Simulation summary

formula	space group	theory	enthalpy of mixing ΔH_mix from the Cm end members HgZn3S4 and HgZn3Te4 [meV per atom]
HgZn3TeS3	Cm	hybrid DFT (HSE06)	33.09